Computed values

compound & space group & system & measured & theory & remark & result \\
\hline
3R delafossite YCuO₂ & - & substitutional Ti on the Y site, substituted fraction x = 1/7 & undoped YCuO2 (phase not stated): optical gap = 3.5 eV & r²SCAN & doubtful: the run may have ended in a false, metastable or unconverged electronic or spin state & calculated widest DOS gap near the Fermi level EF 2.156 eV; calculated energy gap between occupied and unoccupied states 0.000 eV \\
LiNbO3-type zinc metagermanate & - & substitutional P on the O site, substituted fraction x = 1/24 & - & r²SCAN & - & calculated widest DOS gap near the Fermi level EF 1.132 eV; calculated energy gap between occupied and unoccupied states 1.132 eV \\
Cd₄SiSe₆ & Cc, monoclinic & substitutional Te on the Se site (site 2 of 6), substituted fraction x = 1/24 & undoped Cd4SiSe6 (monoclinic, Cc): band gap = 1.95 eV & DD-r²SCANH & - & calculated widest DOS gap near the Fermi level EF 1.885 eV; calculated energy gap between occupied and unoccupied states 1.885 eV \\
NaRhS₂ & R3̄m, rhombohedral & - & - & HISS & - & calculated widest DOS gap near the Fermi level EF 2.764 eV; calculated energy gap between occupied and unoccupied states 2.764 eV \\
ordered Mg₀.₄Zn₀.₆Se₀.₆Te₀.₄ & Cm, monoclinic & neutral Zn vacancy (site 3 of 3), 30-atom host supercell & - & HSE & - & calculated widest DOS gap near the Fermi level EF 2.303 eV; highest spin magnetic moment among all atomic sites 0.012 μ_B \\
zinc-blende CdS & F-43m & - & band gap = 2.4 eV (sphalerite) & HSE & - & calculated widest DOS gap near the Fermi level EF 2.119 eV; calculated energy gap between occupied and unoccupied states 2.119 eV \\
Tl₂TiFCl₄ & P4/mmm, tetragonal & substitutional S on the Cl site, substituted fraction x = 1/16 & - & HSE & - & calculated widest DOS gap near the Fermi level EF 2.162 eV; calculated energy gap between occupied and unoccupied states 2.162 eV; cell spin magnetic moment 3 μ_B; highest spin magnetic moment among all atomic sites 0.757 μ_B \\
ordered Mg₀.₃₇₅Zn₀.₆₂₅S₀.₆₂₅Te₀.₃₇₅ & P3m1, trigonal & - & - & RS-DDH & - & calculated widest DOS gap near the Fermi level EF 1.690 eV; calculated energy gap between occupied and unoccupied states 1.690 eV \\